First-principles data

MgIn2SiO6 in R-3, cell parameters taken from MgY2SiO6 by r2SCAN => bulk modulus B0 156 GPa
TaNb2Si6 in I212121, I212121 ordering, 67% unlike pairs by PET-MAD-S 1.6 (machine-learned potential) => bulk modulus B0 163 GPa
Si3As4 in P-43m by WC => bulk modulus B0 66 GPa
Zr8Zn2GaPd in P422 by PET-OMat-S (machine-learned potential) => bulk modulus B0 97 GPa
Cd4ZnS4Te in Imm2 by Stillinger-Weber (force field) => bulk modulus B0 63 GPa
Cd3MgSe4 in R3m by PBEsol => bulk modulus B0 51 GPa
NbWMo6 in P4/mmm by PET-OMat-S (machine-learned potential) => bulk modulus B0 245 GPa
CaMg5GaSn in C2/c by r2SCAN => bulk modulus B0 42 GPa
D022-MgAl3 by PET-OMat-S (machine-learned potential) => bulk modulus B0 62 GPa
NiCu5Pd3 in Imm2 by EAM (force field) => bulk modulus B0 133 GPa
Ba2Ca2Ag4BiSb3 in Cm by PET-MAD-S 1.6 (machine-learned potential) => bulk modulus B0 43 GPa
In2Al6As7Sb in P3m1 by PET-OMat-S (machine-learned potential) => bulk modulus B0 57 GPa
ordered Zr2Te2.5S0.5 in C2/m by PET-OMAD-S (machine-learned potential) => bulk modulus B0 56 GPa
Ba3PtPd8 in R-3m by PBEsol => bulk modulus B0 108 GPa
TlRhSe2 in R-3m by r2SCAN => bulk modulus B0 60 GPa
lead sulphide in I4/mmm by LDA => bulk modulus B0 65 GPa; vs measured: PbS (Fm-3m): bulk modulus = 52.8 GPa
Co3CuN in Pm-3m by vdW-DF-C09 => bulk modulus B0 226 GPa
Cu2MnZrS4 in Fmm2 by r2SCAN => bulk modulus B0 74 GPa
PdTl6 in P4/mmm by SevenNet-l3i5 (machine-learned potential) => bulk modulus B0 29 GPa
Fe2InSe2 in I4/mmm by PET-OMat-S (machine-learned potential) => bulk modulus B0 22 GPa
BeMg3S4 in I-42m by PET-OMAD-S (machine-learned potential) => bulk modulus B0 63 GPa
Ni3Cu7 in C2/m by PET-OMat-S (machine-learned potential) => bulk modulus B0 162 GPa
C12H4F4At2O2 in P-1 by r2SCAN+D3(BJ) => bulk modulus B0 10 GPa
CaLu3Se4 in Cmmm, cell parameters taken from CaLa3Se4 by PBEsol => bulk modulus B0 25 GPa